* α-cristobalite SiO2(101) with 4.9 single silanols per nm², reaction O-Ni(acac)* + H2 → O-NiH* + Hacac (co-reactant's ligand exchange; following O-H* + Ni(acac)2 → O-Ni(acac)* + Hacac; the grafted Ni is bonded to one O and one OH of the surface), 1.63 nm² cell: r2SCAN+rVV10 zero-point correction to the activation barrier (from the adsorbed state) 0.03 eV, zero-point correction to the transition-state energy (relative to the separated reactants) 0.10 eV, zero-point correction to the adsorption energy before reaction 0.07 eV, zero-point correction to the reaction energy (from the separated reactants to the separated products) 0.11 eV
* (111) face of germanium capped with hydrogen atoms, reaction GaCH3(g) + H* → GaH(CH3)* (insertion in a surface bond) at a surface Ge atom, cell cross-section 1.25 nm² parallel to the surface: r2SCAN+rVV10 zero-point correction to the activation barrier (from the adsorbed state) -0.03 eV, zero-point correction to the transition-state energy (relative to the separated reactants) 0.00 eV, zero-point correction to the adsorption energy before reaction 0.03 eV, zero-point correction to the reaction energy (from the separated reactants to the product) 0.07 eV
* amorphous HfO2 surface with an F coverage of 6.7 nm⁻², ligand transfer F* + SiCl3(CH3) → Cl* + SiFCl2(CH3), which hands Cl to a top Hf atom (originally bonded to 5 F and 1 O), simulation cell with a 1.19 nm² cross-section parallel to the surface: r2SCAN+rVV10 (remark: one patch of a glass that a learned potential made; the surface is metastable, as it has a lower form) zero-point correction to the activation barrier (from the adsorbed state) 0.00 eV, zero-point correction to the transition-state energy (relative to the separated reactants) 0.02 eV, zero-point correction to the adsorption energy before reaction 0.02 eV, zero-point correction to the reaction energy (from the separated reactants to the separated products) 0.01 eV
* Si(100)-(2×1), with one H on each dimer atom, reaction Si-H* + Al2Me6 → Si-Al2Me5* + CH4 (ligand exchange on a hydrogen-ended surface), 1.18 nm² cell: r2SCAN+rVV10 zero-point correction to the activation barrier (from the adsorbed state) -0.04 eV, zero-point correction to the transition-state energy (relative to the separated reactants) -0.04 eV, zero-point correction to the adsorption energy before reaction 0.00 eV, zero-point correction to the reaction energy (from the separated reactants to the separated products) 0.04 eV
* hydrogen-terminated InN(0001) surface, reaction NH3(g) + H* → NH2* + H2(g) (exchange with a surface group; the molecule's H atom bonds to the surface group's H atom, and the rest of the molecule stays on the surface) at a surface In atom, three-quarters of the surface atoms H-terminated, A = 1.30 nm² per cell: r2SCAN+rVV10 (remark: the saddle covers only a later part of the step; the saddle may be that of another motion) zero-point correction to the activation barrier (from the adsorbed state) -0.14 eV, zero-point correction to the transition-state energy (relative to the separated reactants) -0.03 eV
* otherwise clean InP(110), reaction Al(CH3)2* → AlCH3* + CH3* (decomposition of an adsorbed fragment; the group's CH3 moves to a surface In atom that is bonded to its site, and its Al atom bonds to a surface P atom that is two bonds from its site) at two bonded surface atoms (In-CH3 and P-Al(CH3)2), 1.47 nm² cell: r2SCAN+rVV10 (remark: the surface rearranged as it relaxed) zero-point correction to the activation barrier (from the start of the path) -0.01 eV
* Ta(110) whose terrace holds 0.8 F atoms per nm², etch step *TaOF + *F → TaOF2(g) (the Ta is an adatom, and takes F from the terrace), simulation cell with a 1.23 nm² cross-section parallel to the surface: r2SCAN+rVV10 zero-point correction to the activation barrier -0.02 eV
* 5-coordinate surface site on α-AlF3(01-12), ligand transfer F* + SOCl2 → Cl* + SOFCl, which hands Cl to a top Al atom (originally bonded to 5 F), simulation cell with a 1.92 nm² cross-section parallel to the surface: r2SCAN+rVV10 zero-point correction to the activation barrier (from the adsorbed state) -0.04 eV, zero-point correction to the transition-state energy (relative to the separated reactants) 0.00 eV, zero-point correction to the adsorption energy before reaction 0.04 eV